optB86b-vdW predicts that a bilayer of α-In2Se3 (fourfold side down) on α-In2Se3 (fourfold side up) sliding from AcBbA BcCaB to AcBbA CaAbC stacking (at +1% biaxial strain, sites lettered from the bottom, anions in capitals) (remark: not checked against measurements) has a monolayer (1L) 2D stiffness C11 of 62.8 N/m and a monolayer (1L) 2D stiffness C12 of 23.7 N/m. r2SCAN+rVV10 gives a parallel bilayer of MoS2 sliding from AbA BcB to AbA CaC stacking (under a vertical pressure of 0.5 GPa, sites lettered from the bottom, anions in capitals) (remark: not checked against measurements) a monolayer (1L) 2D stiffness C11 of 144.5 N/m and a monolayer (1L) 2D stiffness C12 of 36.0 N/m. DFT-LDA gives an antiparallel bilayer of SnSe2 sliding from AbC AcB to AbC BaC stacking (at +2% biaxial strain, sites lettered from the bottom, anions in capitals) (remark: not checked against measurements) a monolayer (1L) 2D stiffness C11 of 57.2 N/m and a monolayer (1L) 2D stiffness C12 of 12.5 N/m. r2SCAN+rVV10 gives an antiparallel bilayer of PtSe2 sliding from AbC AcB to AbC BaC stacking (under a vertical pressure of 8 GPa, sites lettered from the bottom, anions in capitals) (remark: not checked against measurements) a monolayer (1L) 2D stiffness C11 of 81.9 N/m and a monolayer (1L) 2D stiffness C12 of 22.9 N/m.